Calculations on the etch step (*O)3SiF + HCl(g) + H2O(g) → (*O)2SiClF + *OH + H2O(g) (HCl breaking the Si-O back bond, with H2O as the proton's relay) on OH-terminated SiO2(101) (α-cristobalite, single silanols, 4.9 OH nm⁻²) (simulation cell of 1.63 nm²) with transition-state theory on r2SCAN+rVV10 (remark: this method missed its lab check on barriers; a lower adsorbed state, with the proton already passed, may exist; the products lie above the transition state) yield a base-10 logarithm of the first-order rate constant in s⁻¹ for reaction of the adsorbed reactant at 25 °C of -15.1, a base-10 logarithm of the first-order rate constant in s⁻¹ for reaction of the adsorbed reactant at 250 °C of -3.1 and a base-10 logarithm of the first-order rate constant in s⁻¹ for reaction of the adsorbed reactant at 600 °C of 3.3.
Calculations on intact adsorbed CoCp(CO)2 on clean (100) surface of silicon with p(2×2) ordering of buckled dimers (at a coverage of 0.85/nm²) with r2SCAN on r2SCAN+rVV10 geometries (remark: partly dissociated, with a bond stretched by over 18%) yield an adsorbate-induced vacuum level shift relative to the adsorbate-free surface of -0.99 eV.
Calculations on monoclinic (P21/c) HfO2 with Ca on 9.38% of the cation sites and compensating vacancies on 4.69% of the O sites (stress-free, one quasi-random Hf29Ca3O61 cell) with r2SCAN+rVV10 (remark: not checked against measurements) yield a ⟨ε∞⟩ of 4.39.
With rev-vdW-DF2, we obtain for the reaction cyclo[CCHCH2CHCHCHCH2CH]* → cyclo[CCCH2CHCHCHCH2CH]* + H* on Rh(111) (remark: not checked against measurements) a reaction energy relative to isolated adsorbed species, without coadsorbate interactions of -0.12 eV.
Calculations on the gas-phase ion-pair formation e⁻ + In(MeCp)Me2 → InMe2⁺ + MeCp⁻ + e⁻ with B2GP-PLYP-D3(BJ)//ωB97X-D3(BJ) (remark: not checked against measurements) yield a thermodynamic threshold energy at 0 K of 6.75 eV.
With harmonic transition-state theory on optB88-vdW//rev-vdW-DF2, we obtain for TiHBr3* + H* → TiBr3* + H2* on Al-terminated Al3Ti(110) (remark: the same calculation in rev-vdW-DF2 missed its lab check on barriers; the program warned about an electronic state; the saddle is only one stage's, and another may be higher; DFT didn't follow the whole path) a log10 of the backward rate constant in site⁻¹ s⁻¹ at 300 °C and unit coverages of 6.5.
Calculations on a C5H5 overlayer on Si-terminated CoSi2(111) (in-plane cell area 1.12 nm²) with rev-vdW-DF2 (remark: the surface itself rearranges; the thin slab's top layer has slid) yield a work function at a coverage of 3.6 per nm² of 4.11 eV, a Δq_Bader per adsorbate (mean, negative for electron gain) at 3.6 nm⁻² of -1.09 e, a work function at a coverage of 5.4 per nm² of 4.24 eV and a Δq_Bader per adsorbate (mean, negative for electron gain) at 5.4 nm⁻² of -0.61 e.
Calculations on the intermediate in the aqueous cleavage of the Ge-Si bond of GeH2(SiH3)-SiH3 (a cluster model of SiGe) by HF with H3O⁺ (3 further explicit waters, etchant at 1 mol/L, its parts already together, direct path with no adduct; at this point: with the bond broken and a new group on the center) with ωB97M-V/SMD//B3LYP-D4 yield a Ge(central)–Si(leaving) Wiberg index of 0.08, an IAO atomic charge at the Ge centre of 0.67 e, an IAO atomic charge on the departing Si atom of -0.28 e and a Wiberg bond index of the newly formed Ge–F bond of 0.50.
Calculations on magnesium-doped HfO2 in the polar Pca2_1 phase, Mg on 3.12% of cation sites with compensating V_O on 1.56% of O sites ((111) thin film, in-plane biaxial strain 0%, one Hf31MgO63 quasirandom supercell, homogeneous ferroelectric switching along the Pbcm path in which O²⁻ penetrates the cation planes) with LDA (remark: not checked against measurements) yield a switching barrier Eb of 161.2 meV per formula unit, a ΔE(reversed − initial), same dopant site occupancy of -0.1 meV per formula unit and a half the switched polarization along c of 66.3 μC/cm².
Calculations on the aqueous cleavage of the Si-Cl bond of Si(SiH3)3-Cl (a cluster model of silicon after a halogen's etch) by F⁻ (2 further explicit waters, etchant at 1 mol/L, associative path) with DLPNO-CCSD(T)/CBS//B3LYP-D4 plus ωB97M-V/SMD solvation (remark: this method missed its lab check; the change with temperature is unreliable; rough, as its top isn't a saddle) yield a log10 k (Eyring, per bond, k in s⁻¹, 80 °C, 1 M etchant) of 6.6.
Calculations on the point defect P_i in Ag (Fm-3m) with RPBE + defect scattering theory yield a residual resistivity increase per at.% of defects, dilute limit of 10.4 μΩ cm per at.%.
With r2SCAN+rVV10, we obtain for the reaction Si-O + NH3 → Si-NH2 + H-O of one molecule with one Si-O bond in carbon-doped oxide (SiCOH) with one CH3 for every three Si (amorphous Si30C10O55H30 model) (single site picked for low TS energy, d(Si–O) = 1.63 Å, attacked Si coordination 4 O, leaving O coordination 2 Si, ∠Si–O–Si = 126°, results for the product) (remark: the glass is a bond-switching model) a Si(attacked)–O(leaving) distance of 2.83 Å, a Si(attacked)–N(molecule) distance of 1.73 Å, an internuclear distance r from the transferred H to the N of the attacking molecule of 1.58 Å and a distance between the leaving O and the transferred H of 1.01 Å.
Calculations on the 12 O atoms (those within 4 Å of the defect) at interstitial H (charge -1; as H on metal; nearest metals In at 1.8 Å, In at 2.0 Å, Ga at 2.7 Å, Zn at 2.7 Å and Zn at 3.0 Å) in amorphous InGaZnO4 with r2SCAN (remark: not checked against measurements; a learned potential made the glass; usually not the lowest form at this charge; includes a lasting rearrangement of the glass; without the cell's charged background, about 0.2 eV higher per unit of positive charge) yield a mean O 1s binding energy shift in the initial-state approximation, relative to the same atoms without the defect of 0.00 eV.
With ωB97M-V//ωB97X-D3(BJ), we obtain for the gas-phase dissociation Ru(dmbd)(CO)2⁺ → Ru(CO)2 + dmbd⁺ (dmbd: 2,3-dimethylbutadiene) (remark: not checked against measurements) a reaction energy for dissociation at 0 K of 4.41 eV.
Calculations on the reaction EtOH → OEt* + H* (by O-H scission, with the H going to the surface's N; EtOH = ethanol) on pristine TiN(100) (A = 1.16 nm² per cell) with optB88-vdW//r2SCAN+rVV10 (remark: r2SCAN+rVV10 missed its lab check on barriers) yield a reaction barrier from the adsorbed state of 0.40 eV and an apparent barrier (transition state vs. separated reactants) of -0.46 eV.
Calculations on Al on Ti's site next to a vacancy of O in anatase TiO2 (I41/amd) (charge +2, spin 1/2, about C1 symmetry, nucleus: O with 3 Ti at 1.93 to 2.00 Å, 2.71 Å from the atom with the most spin) with PBEsol on HSE06 geometries (remark: the defect's images may have set the spin's place) yield a ¹⁷O hyperfine coupling (Axx + Ayy + Azz)/3 of -6.45 MHz, a uniaxial hyperfine constant b of the oxygen-17 nucleus (A∥ = a + 2b) of -9.94 MHz, a ¹⁷O quadrupolar coupling constant CQ of -1.05 MHz and a net spin within the atom's Voronoi cell of 0.063 electrons.